Calculated properties

compound, space group, case, theory, isomeric shift of iridium referred to Ir metal [mm/s]
HoIrGe, #62, 193Ir Mössbauer spectrum, r²SCAN, 0.01